DFT results

* TaF5 on mono-Cl-terminated Si(100)-(2×1), both dimer atoms carrying one Cl each, coverage 0.85 per nm², intact: HSE06-D3//r2SCAN+rVV10 (remark: not checked against measurements; counts from the monomer, though the vapour can be largely dimers; at best metastable, as a reacted form is lower in r2SCAN+rVV10) adsorption energy, negative when adsorption is favourable -0.30 eV
* SiCl4 on Ni/Si-terminated NiSi(111) with 6.9 preadsorbed CO per nm², 1.16 nm² cell: r2SCAN+rVV10//rev-vdW-DF2 (remark: the same calculation in rev-vdW-DF2 missed its lab check on clean surfaces; the surface itself rearranges) surface binding energy of the adsorbate, E_b (negative if bound) -0.56 eV, adsorption energy difference from the bare surface (positive if weaker) -0.12 eV